Crystal  Space group  Case  Theory  Remark  Result
a-InGaO (In:Ga = 1:1)  -  H atom (of a hydroxyl; nearest O at 0.970 and 2.25 Å; its O has Ga at 1.94 Å (which has 4 O), In at 2.15 Å (5 O)) at interstitial H (charge -1; as a hydroxyl; nearest metals Ga at 2.4 Å, In at 2.6 Å, Ga at 2.9 Å, Ga at 3.0 Å and Ga at 3.1 Å)  HSE06 on r2SCAN geometries  such values missed their lab check, which had only other elements; a learned potential made the glass; metals trap two of the electrons, and in HSE06 such forms are almost never as stable as charge +1; includes a lasting rearrangement of the glass  ²H C_Q 0.286 MHz; asymmetry parameter of the nuclear quadrupole interaction 0.04
InF<sub>3</sub> (bulk)  R-3c  etch reaction InF3(s) + 3 CH4(g) → In(CH3)3(g) + 3 HF(g)  ωB97M-V//r2SCAN+rVV10  only r2SCAN+rVV10 has a lab check's verdict  net reaction energy per atom removed 5.95 eV
adsorbate-free Ru(0001)  -  N atom (bonded to N, and to 3 Ru of the surface) of intact adsorbed N2O, areal coverage of 0.99 per square nanometer  RPBE ΔSCF on r2SCAN+rVV10 geometries  not checked against measurements; at best metastable, as a reacted form is lower  N 1s XPS chemical shift referenced to N bonded to N in gas-phase N<sub>2</sub>O, with the work function of the surface without adsorbate added -5.19 eV
amorphous SiO<sub>2</sub> with a surface OH concentration of 4.1 per nm²  -  reaction O-H* + O-MoCl4* → (O)2MoCl3* + HCl (later ligand exchange; following O-H* + MoCl5 → O-MoCl4* + HCl; the grafted Mo is bonded to one O and one OH of the surface), surface supercell of 1.45 nm²  RPBE//r2SCAN+rVV10  r2SCAN+rVV10 missed its lab check on barriers; a higher saddle may lie on the way; one patch of a glass that a learned potential made  forward activation energy 0.71 eV; E<sub>a</sub>,rev (from adsorbed products) 0.04 eV; overall energy barrier including desorption (largest rise from any state to a later one) 0.71 eV
Cu(111)-supported Rh4 cluster  -  most stable structure that is 3D or stands on the surface  r2SCAN+rVV10  -  smallest Rh-Rh separation within the cluster 2.42 angstrom; distance to the nearest surface Cu atom 2.45 angstrom; cluster net charge from Bader analysis -0.30 e; net Hirshfeld spin moment of the cluster 4.7 Bohr magnetons; metal–support adhesion energy of the whole cluster, with the free cluster held in its adsorbed shape (positive if bound) 7.35 eV
an isolated pair of neutral Rh and Tl atoms  -  lowest electronic state found, head-on collision, by centre-of-mass energy  scalar-relativistic Hartree-Fock  not checked against measurements  distance of closest approach r<sub>0</sub> at E = 1000 eV 0.751 angstrom; distance of closest approach r<sub>0</sub> at E = 3000 eV 0.551 angstrom
hydrogen interstitial defect in amorphous In-Ga-Zn oxide of metal composition In:Ga:Zn = 4:2:3  -  -  HISS  a learned potential made the glass; not checked against measurements; leaves out levels buried in the valence band; some of its traps are shallow in r2SCAN, and may ionise in a larger cell  standard deviation over sites of the filled Kohn-Sham defect level (charge -1, as a hydroxyl beside two trapped electrons) 0.57 eV
W-doped In<sub>2</sub>O<sub>3</sub> (Ia-3, 9.5×10²⁰ cm⁻³, 3.12% of In sites substituted)  -  ordered neutral dopants, site CN = 6 (O neighbors), undoped-host lattice (r2SCAN), site sym. 2, w/o SOC  r2SCAN  not checked against measurements; another form is close in energy, and other methods may prefer it  Fermi velocity relative to that of the undoped band, corrected for supercell zone folding 0.93; unfolded spectral weight at the Fermi level 90 %; W contribution to the band at the Fermi level 4.3 %; band weight on replaced host atom (undoped, at FS) 1.7 %
a-InGaZnO<sub>4</sub> at a low density of 4.75 g/cm³  -  In atom (neighbours O at 2.10, 2.12, 2.15, 2.16, 2.23 and 2.56 Å; nearest metal Ga at 3.09 Å; 2.56 Å from the defect) at interstitial H (charge +1; as a hydroxyl; nearest metals Zn at 2.5 Å, In at 2.6 Å, Zn at 2.6 Å, In at 2.8 Å and In at 3.0 Å)  r2SCAN  not checked against measurements; a learned potential made the glass; without the cell's charged background, about 0.2 eV higher per unit of positive charge; with the core hole its sign may differ  In 1s binding energy shift in the initial-state approximation, relative to the In mean in the pristine film 0.34 eV; In 1s binding energy shift in the initial-state approximation, relative to the same atom without the defect 0.58 eV
H transfer from NH<sub>3</sub>* to hfac* to form Hhfac* and NH<sub>2</sub>* on the Ir(111) surface  -  Hhfac: hexafluoroacetylacetone (enol), hfac: hexafluoroacetylacetonate  harmonic transition-state theory on r2SCAN+rVV10//rev-vdW-DF2  the same calculation in rev-vdW-DF2 missed its lab check on barriers  log10(k<sub>rev</sub>/s⁻¹) at 300 °C, per site at unit coverages 9.0
Si dangling bond with back-bonds to two Si and one Ge near the interface between the HfO<sub>2</sub>/SiO<sub>2</sub> bilayer and Si<sub>0.75</sub>Ge<sub>0.25</sub>(001) pseudomorphic to Si  -  0.4 Å into the Si0.75Ge0.25 from interface 1, the upper (001) face of Si0.75Ge0.25 against SiO2, total charge 0, reaction: Si• + H2O → Si-OH + H  HSE06  one path at one site in one model; the released atom ends up bonded, not free; the start differs between HSE06 and r2SCAN; not checked against measurements  forward barrier height 1.07 eV
the reactant complex of the gas-phase ligand exchange Cu(acac)2 + AlH3 → CuH(acac) + AlH2(acac)  -  doublet; acac: acetylacetonate  r2SCAN-D4//ωB97X-D3(BJ)  not checked against measurements  relative enthalpy at 298 K (vs. separated reactants) -112.2 kJ mol⁻¹
RhAl  Pm-3m, #221  Mg_Rh at the (110) APB, R = 1/2[1-11], after in-plane sliding away from the ideal structure  PBEsol on r2SCAN geometries  not checked against measurements  segregation energy at the site closest to the fault plane (negative = bound) -1.163 eV
a-GaZnO (Ga:Zn = 2:1)  -  O atom (bonded to 2 Ga and 1 Zn; 3.70 Å from the defect) at interstitial H (charge -1; as H on metal; nearest metals Ga at 1.7 Å, Ga at 1.8 Å, Ga at 3.2 Å, Ga at 3.3 Å and Ga at 3.6 Å)  r2SCAN  such values missed their lab check; a learned potential made the glass; usually not the lowest form at this charge; includes a lasting rearrangement of the glass  C_Q(¹⁷O) 5.07 MHz; asymmetry parameter of the nuclear quadrupole interaction 0.59
amorphous In-Ga-Zn oxide (In:Ga:Zn = 5:1:3)  -  In atom (neighbours O at 2.11, 2.19, 2.21, 2.25, 2.34 and 2.42 Å; nearest metal Ga at 3.03 Å; 4.7 Å from the defect) at an O vacancy (charge +1; the missing O was bonded to 2 In, 1 Ga and 1 Zn; nearest metals Ga at 1.8 Å, Zn at 2.0 Å, In at 2.5 Å, In at 3.0 Å and Ga at 3.5 Å)  HSE06 on r2SCAN geometries  not checked against measurements; a learned potential made the glass; this method's Ga and In couplings were 30 to 70% too small in two measured radicals; the isotropic part lacks core polarization; this form is never the stable one in HSE06  a<sub>iso</sub>(¹¹⁵In) 32.7 MHz; smallest-magnitude principal value of the ¹¹⁵In hyperfine tensor 31.8 MHz; principal ¹¹⁵In hyperfine coupling constant of intermediate magnitude 32.5 MHz; largest-magnitude principal value of the ¹¹⁵In hyperfine tensor 33.9 MHz
gas-phase dissociative electron attachment e⁻ + AlMe2(dmp) → AlMe(dmp) + CH3⁻  -  dmp: 3-dimethylaminopropyl  PBE0-D3(BJ)//ωB97X-D3(BJ)  not checked against measurements  0 K thermochemical threshold energy 3.57 eV
Pca2₁ HfO<sub>2</sub> with Y on 6.25% and Nb on 6.25% of the cation sites  -  (001) film, -2% biaxial strain, one Hf<sub>28</sub>Y<sub>2</sub>Nb<sub>2</sub>O<sub>64</sub> SQS  r2SCAN  not checked against measurements  average clamped static dielectric constant 21.2; static dielectric constant normal to the film at fixed strain 22.2; mean high-frequency relative permittivity 4.80; static k value along the long a-axis at fixed strain 18.8; clamped static relative permittivity along b 22.4; low-frequency dielectric constant along [001], the polar axis, at constant strain 22.2
bare α-Al2O3(0001)  -  surface Al atom (bonded to 3 O, and to O of the adsorbate; 0.2 Å above the adsorbate-free surface's top heavy atom) beside reacted SiMe3(OMe) (split into C3H9OSi (on Al and O) and CH3 (on Al)), coverage 0.73 per nm²  r2SCAN+rVV10  other products may be lower  shortest Al–O bond 1.71 angstrom; Al-O bond length (max) 1.72 angstrom; Al(surface)-O(adsorbate) bond distance 1.85 angstrom
wurtzite GaN  P63mc  F on N's site, neutral, F relaxed off the site, like an interstitial beside a vacancy, 1e20 defects/cm³, 300 K, relaxation-time approximation  r2SCAN + T-matrix and Boltzmann transport  this method missed its lab check; rough, as an atom is too loosely held to be harmonic  frequency below which phonons contribute 50% of κ<sub>L</sub> 3.2 THz; phonon MFP Λ at κ<sub>cum</sub>/κ<sub>L</sub> = 50% 88 nm
the aqueous cleavage of the B-O bond of B(OH)2-OSi(OH)3 (a cluster model of borosilicate glass) by water  -  3 further explicit waters, in pure water, associative path  PBE0-D3(BJ)/SMD//B3LYP-D4  this method missed its lab check  ΔG<sub>RC</sub> relative to isolated reactants (T = 25 °C) 3.1 kJ mol⁻¹; relative Gibbs energy of TS1 (B-O formation, 25 °C, separated reactants taken as zero) 39.5 kJ mol⁻¹; ΔG of the first intermediate (adduct) vs. separated reactants at 25 °C 28.7 kJ mol⁻¹; Gibbs free energy change from the isolated reactants to the second transition state (hydrogen transfer) at 25 °C 36.5 kJ mol⁻¹; second-intermediate free energy referenced to the free reactants (adduct, 25 °C) 34.9 kJ mol⁻¹; ΔG(TS3, B–O cleavage + H transfer) vs. separated reactants at 25 °C 47.1 kJ mol⁻¹
the gas-phase ion-pair formation e⁻ + YCl2(OEt) → YCl2⁻ + OEt⁺ (rearranged) + e⁻  -  -  CCSD(T)//ωB97X-D3(BJ)  not checked against measurements  0 K thermochemical threshold energy 9.84 eV
Y<sub>3</sub>Al<sub>5</sub>O<sub>12</sub> garnet  -  Ni<sub>Al</sub>, 16a site, CN = 6 (O), d<sub>avg</sub> = 1.92 Å  DD-RSH-CAM  -  nearest-neighbor Ni-O distance (charge state -2) 2.05 angstrom; displacement of Ni from the lattice site in charge state -2 0.03 angstrom
OH-terminated amorphous Ta<sub>2</sub>O<sub>5</sub> (4.7 OH nm⁻²)  -  reaction [C4H9S]* + MoCl5 → Cl* + [C4H9S]MoCl4 at a full inhibitor layer of butanethiol (bound by BuSH + OH* → C4H9S* + H2O; 3.1 per nm²), lateral cell area 1.27 nm², under 10 Pa of gas  transition-state theory on optB88-vdW//r2SCAN+rVV10  not checked against measurements; in the adsorbed product the ligand only bridges to the surface; one patch of a glass that a learned potential made; the separated products may be too high; the slab has a lower form; with estimated vibrations  log10(k<sub>des</sub>/s⁻¹) of the gaseous product at 400 °C 12.5
reaction Rh(CH2CHCH2)3(g) + 18 N2O(g) → Rh(s) + 9 CO2(g) + 15/2 H2(g) + 18 N2(g)  -  -  rev-vdW-DF2  this method missed its lab check, putting depositions too far uphill  electronic contribution to the reaction energy -41.22 eV; Gibbs free energy of reaction at 200 °C and 1 bar partial pressure of each gas -53.42 eV; Gibbs free energy of reaction at 300 °C and 1 bar partial pressure of each gas -55.53 eV; Gibbs free energy of reaction at 400 °C and 1 bar partial pressure of each gas -57.69 eV